According to rev-vdW-DF2, an ordered monolayer of the sulfonic acid C6H6O3S (R-SO3H → RSO3* + ½ H2, R = phenyl) on bare Al(111) (4.84 molecules per nm², 2 per cell) has a mean number of surface anchoring bonds of 2 per molecule and a mean molecule–substrate oxygen–aluminum bond distance of 1.98 angstrom. According to rev-vdW-DF2, an ordered monolayer of the thiol C7H8S (R-SH → RS* + H*, R = benzyl, H* on a surface anion) on clean anatase TiO2(101) surface (areal density 2.58 nm⁻², 1-molecule supercell) (remark: protons moved, so the layer isn't quite the equation's product) has a mean number of surface anchoring bonds of 1 per molecule and an adsorbate–surface S–Ti bond length of 2.73 angstrom.